DFT (r2SCAN) gives θ-CuAl2 symmetric tilt grain boundary (112)[1-10] with substitutional W on Cu sites (1.21 solutes per nm² of boundary) (remark: may include another fault beside the boundary; a lower structure may exist) a d_min(W-Al) of 2.57 angstrom, a d_min(W-Cu) of 2.65 angstrom and an increase in normal expansion over the pure, solute-free grain boundary of 0.06 angstrom.